Calculated properties

Calculations on an O vacancy (charge +1; the missing O was bonded to 3 In and 1 Ga; nearest metals Ga at 2.2 Å, In at 2.3 Å, In at 2.4 Å, In at 2.8 Å and In at 3.0 Å) in low-density amorphous InGaZnO4 (5.53 g/cm³) with LAK on r2SCAN geometries (remark: not checked against measurements; a learned potential made the glass; this form is never the stable one in HSE06) yield a standard deviation of the complete electron paramagnetic resonance line shape from hyperfine coupling to indium, gallium and hydrogen nuclei of 557.6 mT, an rms width of the whole ESR spectrum from In, Ga and H hyperfine coupling with the dominant nucleus omitted of 5.7 mT and a normalized participation ratio of the spin density (~170-atom cell) of 0.032.
With r2SCAN, we obtain for an O vacancy (charge +1; the missing O was bonded to 1 In and 2 Ga; nearest metals In at 1.2 Å, Ga at 2.6 Å, Ga at 3.1 Å, Ga at 3.3 Å and Zn at 3.4 Å) in amorphous multicomponent oxide with In, Ga and Zn cations in a mole ratio of 1:4:1 (remark: not checked against measurements; a learned potential made the glass; this form is never the stable one in HSE06) a standard deviation of the complete electron paramagnetic resonance line shape from hyperfine coupling to indium, gallium and hydrogen nuclei of 851.9 mT, an rms width of the whole ESR spectrum from In, Ga and H hyperfine coupling with the dominant nucleus omitted of 8.6 mT and a normalized participation ratio of the spin density (~170-atom cell) of 0.021.
With HSE06 on r2SCAN geometries, we obtain for an O vacancy (charge +1; the missing O was bonded to 3 Ga; nearest metals Ga at 1.6 Å, Ga at 2.8 Å, Ga at 2.9 Å, Ga at 3.2 Å and Ga at 3.3 Å) in amorphous Ga2O3 (remark: not checked against measurements; a learned potential made the glass; this form is never the stable one in HSE06) a standard deviation of the complete electron paramagnetic resonance line shape from hyperfine coupling to indium, gallium and hydrogen nuclei of 216.7 mT, an rms width of the whole ESR spectrum from In, Ga and H hyperfine coupling with the dominant nucleus omitted of 5.9 mT and a normalized participation ratio of the spin density (~180-atom cell) of 0.016.
Calculations on an O vacancy holding one H (charge 0; as H on metal; the missing O was bonded to 1 Ga and 3 Zn; nearest metals Zn at 1.7 Å, Zn at 2.0 Å, Ga at 2.2 Å, Zn at 2.7 Å and Ga at 3.3 Å) in amorphous gallium zinc oxide with an atomic Ga:Zn ratio of 1:1 with HSE06 on r2SCAN geometries (remark: not checked against measurements; a learned potential made the glass; this form is never the stable one in HSE06) yield a standard deviation of the complete electron paramagnetic resonance line shape from hyperfine coupling to indium, gallium and hydrogen nuclei of 60.8 mT, an rms width of the whole ESR spectrum from In, Ga and H hyperfine coupling with the dominant nucleus omitted of 2.6 mT and a normalized participation ratio of the spin density (~160-atom cell) of 0.036.